Computed values

RPBE gives C2N3Nb2W3 [P-6m2] (ε_biax = +2% in the (0001) plane, all other strains zero) a density of states within about 0.2 eV of the Fermi level of 0.268 states/eV per atom.
DFT (PBE) gives C2GeMn6Zn [P4/mmm] (uniaxial strain ∥ [001]: +0.5%) a density of states within about 0.2 eV of the Fermi level of 0.726 states/eV per atom, a spin polarisation near the Fermi level of -38.14 % and a largest spin moment on one atom of 1.544 μB.
DFT (LDA) gives P8Si3Zr3 [P-6] (P = 20 GPa) a density of states within about 0.4 eV of the Fermi level of 0.353 states/eV per atom.
PET-OMat-S (machine-learned potential) predicts that Li2Mg4PtNi [R-3m] has a volume of 16.2 Å³ per atom.